When AgBe2GaS4 [I-42m] is calculated with DFT (r2SCAN), the formation energy is -0.85 eV per atom.
When InSe3 [P2/c] is calculated with hybrid DFT (HSE06), the formation energy is -0.34 eV per atom.
When Ir2Au [P-3m1] is calculated with DFT (r2SCAN), the formation energy is 0.23 eV per atom.
When Ag2CdZn3Ga2S8 [P1] is calculated with DFT (r2SCAN), the formation energy is -0.78 eV per atom.